Ga$_{2}$Al$_{3}$AsSb$_{4}$ (space group R3m, No. 160)
functional: PBEsol
bulk modulus: 56 GPa

InGa$_{2}$AlSb$_{4}$ (space group P3m1, No. 156)
functional: PET-MAD-S 1.6+D3(BJ) (machine-learned potential)
bulk modulus: 49 GPa

magnesium silicon arsenide (space group P3m1, No. 156)
functional: PET-OMat-S (machine-learned potential)
bulk modulus: 49 GPa

Ga$_{2}$AlInO$_{6}$ (space group R3, No. 146)
functional: SevenNet-0 (machine-learned potential)
bulk modulus: 185 GPa